transition-state theory on rev-vdW-DF2//r2SCAN+rVV10 (no better than guessing on published processes) gives the initial uptake of MoO2Cl2 after the inhibitor butanal (100 Pa; a full layer wherever it stays) on clean TiN(100) versus amorphous HfO2 with a surface OH density of 6.7 per nm² (precursor supplied at 10 Pa) (remark: this method missed its lab check on sticking probabilities; first steps on ideal surfaces, not a film's selectivity; one patch of a glass that a learned potential made; the limits are for a further step that takes 1 s or no time; this approach missed its lab check on selectivity; uptake on HfO2 is rough; uptake on TiN(100) is rough) a lower bound on log₁₀(r_TiN(100)/r_HfO2) at 250 °C of -12.6, a lower bound on log₁₀(r_TiN(100)/r_HfO2) at 400 °C of -11.3, a lower bound on log₁₀(r_TiN(100)/r_HfO2) at 550 °C of -12.1, an upper limit of lg(R_TiN(100)/R_HfO2) at T = 250 °C of -11.2, an upper limit of lg(R_TiN(100)/R_HfO2) at T = 400 °C of -9.6 and an upper limit of lg(R_TiN(100)/R_HfO2) at T = 550 °C of -8.3.